{"compound": "CsMnBiCl6 (11-20) surface", "space_group": "P312, No. 149", "system": "6.8 Å film", "method": "HISS", "CBM depth below vacuum [eV]": 2.9}
{"compound": "nickel diselenide", "system": "two-dimensional crystal", "method": "HSEsol", "CBM depth below vacuum [eV]": 4.6}
{"compound": "scandium sesquitelluride (010) surface", "space_group": "Immm, No. 71", "system": "17.3 Å film", "method": "BEEF-vdW", "CBM depth below vacuum [eV]": 4.7}
{"compound": "Cs3ReO4", "space_group": "I-42m", "system": "(100) surface, 6.7 Å film", "method": "r2SCAN", "CBM depth below vacuum [eV]": 1.2}
{"compound": "HgGa2Se2", "space_group": "C2/m", "system": "(010) surface, 3.7 Å film", "method": "TM", "CBM depth below vacuum [eV]": 3.8}
{"compound": "Bi2Se3", "space_group": "P21/m", "system": "(100) surface, 14.4 Å film", "method": "HSE06", "CBM depth below vacuum [eV]": 4.4}
{"compound": "Ga2V2O7 (010) surface", "space_group": "C2/m, No. 12", "system": "12.8 Å film", "method": "HISS", "remark": "doubtful", "CBM depth below vacuum [eV]": 4.2}
{"compound": "melilite-type Be2Y2SiO7 (100) surface", "system": "7.3 Å film", "method": "r2SCAN", "CBM depth below vacuum [eV]": 1.2}
{"compound": "La2RuAlO6 (11-20) surface", "space_group": "R-3, No. 148", "system": "5.5 Å film", "method": "PBEsol", "CBM depth below vacuum [eV]": 3.9}
{"compound": "LaS2", "space_group": "Pnma", "system": "(100) surface, 12.1 Å film", "method": "r2SCAN", "CBM depth below vacuum [eV]": 3.5}
{"compound": "MgTe2", "space_group": "Pnnm", "system": "(010) surface, 17.6 Å film", "method": "LDA", "CBM depth below vacuum [eV]": 4.4}
{"compound": "LaTlI", "space_group": "P-3m1, No. 164", "system": "two-dimensional crystal, 2 layers", "method": "EV93", "CBM depth below vacuum [eV]": 3.2}
{"compound": "Rb2LiCoCl6 (11-20) surface", "space_group": "P-3m1, No. 164", "system": "13.7 Å film", "method": "r²SCAN+rVV10", "CBM depth below vacuum [eV]": 5.0}
{"compound": "PbZnTe2", "space_group": "P3m1", "system": "sheet, 1 layer", "method": "PBEsol", "remark": "doubtful", "CBM depth below vacuum [eV]": 4.3}
{"compound": "In2Ga2N3As", "space_group": "P3m1", "system": "(11-20) surface, 5.3 Å film", "method": "HSE06", "CBM depth below vacuum [eV]": 4.4}
{"compound": "HfSi2C3 (100) surface", "space_group": "Imm2, No. 44", "system": "4.8 Å film", "method": "r2SCAN", "CBM depth below vacuum [eV]": 4.2}